According to PBE, a (010)-oriented surface of NbW$_2$MoSi$_8$ (Cmmm) (4.0 Å film) (remark: doubtful: it includes the strain energy of another functional's geometry) has a surface formation energy of 2.30 J/m².